Computed values

PBE predicts that CeAsO (No. 129) has a formation energy of -2.12 eV per atom.

MACE-MPA-0 (machine-learned potential) gives AgPtCu₂Al₈ (No. 21) a formation energy of -0.25 eV per atom.

PBE gives LaLu₃O₆ (No. 156) (remark: doubtful: it includes the strain energy of another functional's geometry) a formation energy of -3.38 eV per atom.

PBE gives Th2S3-type titanium sesquioxide a formation energy of -2.89 eV per atom. When Ti2O3 (β, R-3c) is measured, the formation enthalpy is -1520.9 kJ/mol (298 K).